Simulation summary

Crystal & Case & Theory & Remark & Arrhenius desorption activation energy of the intact molecule at 250 °C [eV] & log10 of the frequency factor for molecular desorption in s⁻¹ at 250 °C & log10 of the molecular desorption rate constant in s⁻¹ at 150 °C & log10 of the molecular desorption rate constant in s⁻¹ at 250 °C \\
\hline
methylated amorphous SiO2 (a model of SiOCH), with 2.8 Si-CH3 and 1.4 OH per nm² & tricarbonyl(trimethylenemethane)ruthenium adsorbed on a full inhibitor layer of butyltrihydroxysilane (bound by Si(nBu)(OH)3 → SiC4H11O3* + H*; 2.8 per nm²), 1.45 nm² cell & transition-state theory on r2SCAN+rVV10 & not checked against measurements; one patch of a glass that a learned potential made; the slab may have a lower form; with estimated vibrations & 0.50 & 17.6 & 11.5 & 12.7 \\